Simulation summary

| Crystal | System | Method | Density of states within about 0.2 eV of the Fermi energy [states/eV per atom] |
|---|---|---|---|
| VNi | (110) film, t_film ≈ 9 Å, surface ∥ parent {100}_cubic, outermost Ni → Pt | TM | 1.185 |